formula	case	theory	remark	activation energy relative to the separately adsorbed reactants [eV]
hydrogenation of the surface acac ligand to Hacac* by NH3*, leaving NH2*, on Mo(110)	Hacac: acetylacetone (enol), acac: acetylacetonate	rev-vdW-DF2	this method missed its lab check; the barrier may be too low, as DFT didn't follow the whole path	1.08